Computed values

SiGe (space group P-3m1); PET-OMAD-S (machine-learned potential); transverse sound velocity v_t of the polycrystalline aggregate 3.442 km s⁻¹; Debye temperature Θ_D from the average sound velocity 410.6 K
orthorhombic In2Al2As3Bi (space group No. 38); r²SCAN; V/N 27.7 Å³ per atom
P2Se5 (space group Fdd2); PET-OMat-S+D3(BJ) (machine-learned potential); lowest zone-center optical phonon frequency (negative if imaginary) 11.82 cm⁻¹
In3AlN3P (space group P3m1); rMS-RPBEl; V/N 17.0 Å³ per atom
tetragonal strontium iridium aluminum silicide Sr2Ir2AlSi (space group No. 99), -3% biaxial strain parallel to (001); r²SCAN (remark: without LO-TO splitting); highest phonon wavenumber at q = 0 (without LO–TO splitting) 389 cm⁻¹
cubic Sc3SiC (space group No. 221); mBEEF; calculated VBM–CBM gap 0.00 eV
orthorhombic TaMoRuPt intermetallic (space group No. 40); r2SCAN+SOC; density of states N(E) averaged over approximately E_F ± 0.2 eV 0.861 states/eV per atom
orthorhombic ordered InAs0.4Sb0.6 (space group No. 44), -4.5% biaxial strain parallel to (001); HSE; calculated VBM–CBM gap 0.00 eV [observed: unstrained InAs0.4Sb0.6 (alloy, F-43m): optical gap = 0.1 eV (298 K, approximate composition of gap minimum; may be raised by Moss-Burstein shift, optical absorption)]
orthorhombic ZrTaGa intermetallic (space group No. 74); PET-OMAD-S (machine-learned potential); ΔH_f -0.32 eV per atom
Mo3W5 (space group I-4m2); HSE; density of states N(E) averaged over approximately E_F ± 0.2 eV 0.337 states/eV per atom
hexagonal Sc2AsSe (space group No. 194); HSE; density of states N(E) averaged over approximately E_F ± 0.2 eV 0.418 states/eV per atom
A15 V3Ge; GAM; density of states N(E) averaged over approximately E_F ± 0.2 eV 1.498 states/eV per atom
orthorhombic IST (space group No. 71), at the lattice parameters of Sc3SbTe2; r2SCAN+D3(BJ)+SOC; density of states N(E) averaged over approximately E_F ± 0.2 eV 0.250 states/eV per atom
tetragonal barium lanthanum copper oxide BaLaCuO4 (space group No. 107), +3% biaxial strain in (001), no Poisson relaxation; HLE17; density of states N(E) averaged over approximately E_F ± 0.2 eV 0.300 states/eV per atom
RuRh7 (space group Fm-3m); revTPSS (remark: doubtful); density of states N(E) averaged over approximately E_F ± 0.2 eV 1.246 states/eV per atom
orthorhombic Cd4SSe2Te (space group No. 65); GGA-PBEsol; mean nearest-neighbor separation 2.781 angstrom; lattice parameter a 8.098 angstrom; lattice parameter b 11.37 angstrom; c lattice constant 3.954 angstrom; ⟨d⟩ from the Cd site to its 6 NNs 2.836 angstrom